Simulation summary

Formula & Symmetry & Method & Result \\
\hline
CaITeTl & #160 & rVV10 & second-order elastic constant C13 16.22 GPa; second-order elastic constant C33 35.15 GPa; second-order elastic constant C44 11.74 GPa; VRH Poisson's ratio 0.299 \\
Cu2GdGe2 & #139 & DFT-PBEsol & second-order elastic constant C13 80.86 GPa; second-order elastic constant C33 189.4 GPa; second-order elastic constant C44 68.80 GPa; maximum spin magnetic moment on a single atom 6.982 μ_B; VRH Poisson's ratio 0.265; polycrystalline P-wave velocity 4.737 km s⁻¹ \\
MgBeSe2 & I-42d & DFT-PBEsol & second-order elastic constant C13 50.89 GPa; second-order elastic constant C33 71.52 GPa; second-order elastic constant C44 38.60 GPa; VRH Poisson's ratio 0.309; polycrystalline P-wave velocity 5.086 km s⁻¹; transverse wave speed c_T in a polycrystalline solid 2.672 km s⁻¹ \\
Al2FeRh3 & #123 & DFT-PBEsol & second-order elastic constant C13 170.9 GPa; second-order elastic constant C33 313.5 GPa; second-order elastic constant C44 127.5 GPa; maximum spin magnetic moment on a single atom 3.165 μ_B; VRH Poisson's ratio 0.296; polycrystalline P-wave velocity 6.287 km s⁻¹ \\